DFT results

1. 3R-calcium disilicide (space group R-3m), ε_biax = +2.4% in the (0001) plane, all other strains zero: PET-OMat-S (machine-learned potential) strain energy E_s 12.59 meV atom⁻¹, mean in-plane normal stress in the tension-positive convention 3.490 GPa
2. Si3C5 (space group P-43m), -0.75% biaxial strain in the (001) plane: Tersoff (force field) strain energy E_s 18.05 meV atom⁻¹, mean in-plane normal stress in the tension-positive convention -41.10 GPa
3. GeO6Si2 (space group C222), ε_biax = +3% in the (010) plane, all other strains zero: rigid-ion Morse (force field) strain energy E_s 23.31 meV atom⁻¹, mean in-plane normal stress in the tension-positive convention 7.922 GPa
4. Al4MgO8Zn (space group F-43m), [001] axis strained uniaxially by -1%: rigid-ion Morse (force field) strain energy E_s 0.374 meV atom⁻¹, σ_uniaxial (tensile > 0) -1.265 GPa
5. SSe8TeZn10 (space group Cm), under biaxial strain of -3% in the (001) plane: PBEsol strain energy E_s 16.02 meV atom⁻¹, mean in-plane normal stress in the tension-positive convention -3.690 GPa
6. C2SiTi (space group P3m1), under biaxial strain of -2% in the (0001) plane: PET-OMat-S (machine-learned potential) strain energy E_s 9.871 meV atom⁻¹, mean in-plane normal stress in the tension-positive convention -6.977 GPa
7. cubic perovskite AlLaO3, [110] axis strained by +3%, remaining dimensions unchanged: LDA strain energy E_s 11.38 meV atom⁻¹, σ_uniaxial (tensile > 0) 11.77 GPa, hole effective mass (harmonic mean over directions) 0.869 mₑ
8. NbSi4Ti (space group F222), [001] axis strained uniaxially by -1.5%: SevenNet-l3i5 (machine-learned potential) strain energy E_s 3.272 meV atom⁻¹, σ_uniaxial (tensile > 0) -4.847 GPa
9. ScIn2AlO6 (space group R3), +3% uniaxial strain along [1-100]: SevenNet-l3i5+D3(BJ) (machine-learned potential) strain energy E_s 6.670 meV atom⁻¹, σ_uniaxial (tensile > 0) 6.239 GPa
10. FeNi2Pt (space group Pmmm), under biaxial strain of +1.6% in the (001) plane: EAM (force field) strain energy E_s 5.587 meV atom⁻¹, mean in-plane normal stress in the tension-positive convention 4.776 GPa
11. Hf2S8TiZr (space group P2/m), under biaxial strain of -2% in the (001) plane: SevenNet-0+D3(BJ) (machine-learned potential) strain energy E_s 8.231 meV atom⁻¹, mean in-plane normal stress in the tension-positive convention -3.209 GPa
12. Heusler TiFe2Sn (space group Fm-3m), -0.5% biaxial strain in the (001) plane: LAK strain energy E_s 1.061 meV atom⁻¹, mean in-plane normal stress in the tension-positive convention -2.178 GPa